DFT results

Compound, Symmetry, System, Theory, Remark, Result
cubic zinc telluride, -, "antimony dopant on a tellurium site, 1 in 16", GGA-PBE, -, lattice constant a 6.174 Å; mean distance from the doped site to its 4 nearest neighbours 2.604 Å; change in volume per atom -0.223 %
Sc3Al2N5, Immm, "(010) surface, 8.9 Å film", DFT-LDA, -, ionization energy 4.28 eV
ScAlN₂, R3̄m, -, GGA-PBE, -, calculated band gap 0.80 eV
NbRu₂Ti, Fm3̄m, "(110) surface plane, 4.4 Å film", GGA-PBEsol, -, surface energy 2.35 J/m2
rocksalt indium mononitride, -, "(001) surface plane, 11.6 Å film", DFT-LDA, -, work function 4.59 eV
TaW3CN3, P3m1, -, GGA-PBE, -, density of states within about 0.4 eV of the Fermi level 0.289 states/eV per atom
TaNb₃N₄, P6̄m2, "(112̄0) surface plane, 7.4 Å film", GGA-PBE, -, density of states within about 0.2 eV of the Fermi level 0.497 states/eV per atom
lutetium(III) fluoride, P3̄m1, "(101̄0) surface plane, 13.2 Å film", PET-OMat-S (machine-learned potential), -, surface energy 0.33 J/m2
Ga₂AlAs₃, P3m1, "neutral aluminum-on-gallium antisite (site 2 of 2), 24-atom cell", HSE06@PBE, -, calculated widest gap near the Fermi level 1.397 eV; calculated gap between filled and empty levels 1.397 eV
W₂SSe₃, P3m1, "molybdenum dopant on a tungsten site (next to 3 S and 3 Se), 1 in 8", DFT-LDA, doubtful: it includes the strain energy of another functional's geometry, substitution energy -0.29 eV
Ga₂AlBN₄, Pm, -, PBE0@PBE, -, calculated widest gap near the Fermi level 4.488 eV; calculated gap between filled and empty levels 4.488 eV
TiAgAl₂, P4/mmm, "(110) surface plane, 8.1 Å film", r²SCAN+D3(BJ)-ATM, -, density of states within about 0.2 eV of the Fermi level 0.617 states/eV per atom